crystal & space group & functional & result \\
\hline
LiPb$_{2}$SbS$_{4}$ & Imma, orthorhombic & r²SCAN & ε$_{2}$^inter(3 eV) 16; ε$_{2}$^inter(5 eV) 8.9 \\
Sr$_{2}$Pd$_{6}$InSb & C2/m, monoclinic & r²SCAN & real part of the dielectric constant at a wavelength of 633 nm 0.33; imaginary part of the dielectric constant at a wavelength of 633 nm 17 \\
FeNiP & P-62m, hexagonal & r²SCAN & ρλ figure of merit along the worst transport axis 34.2 ×10⁻¹⁶ Ω m² \\
C$_{3}$H$_{6}$N$_{2}$O$_{4}$ & P2$_{1}$/c, monoclinic & r²SCAN+rVV10 & distance to the convex hull 425 meV atom⁻¹; atomisation energy per atom 4.28 eV atom⁻¹; crystal density 1.71 g/cm³ \\
YAgAu$_{2}$ & Pmmn, orthorhombic & r²SCAN & modulus of rigidity (G) 19.2 GPa; modulus of elasticity 54.1 GPa; Poisson's coefficient ν 0.41; crystal density 12.3 g/cm³; incompressibility K 99.0 GPa; universal anisotropic index 4.7 \\
KGaTi$_{2}$O$_{6}$ & C2/c, monoclinic & r²SCAN & electron effective mass for density of states calculations 11 m0; effective density of states at the conduction band edge at 300 K 8.7e+20 cm⁻³; energy of the next conduction band above the lowest one 0.30 eV; effective hole mass 6.4 m0; density-of-states mass m$_{d}$* for holes 12 m0; effective density of states at the valence band edge at 300 K 1.1e+21 cm⁻³ \\
Ni$_{3}$Pt & P6$_{3}$/mmc, hexagonal & r²SCAN & avg. Bader vol. (Ni) 10.3 Å³; avg. Bader vol. (Pt) 16.9 Å³ \\
Bi$_{2}$InTaO$_{7}$ & Imma, orthorhombic & r²SCAN shifted to the HSE06 gap & refractive index at 589 nm for light polarized along a 2.51; refractive index n along [010] at λ = 589 nm 2.47; index of refraction along c at a wavelength of 589 nm 2.45 \\